Computed values

Hf substituting for Ti in TiRh4Zn2Al (P4/mmm) (1 in 4) was studied in DFT (PBEsol), where its density of states within about 0.4 eV of the Fermi level equals 0.254 states/eV per atom.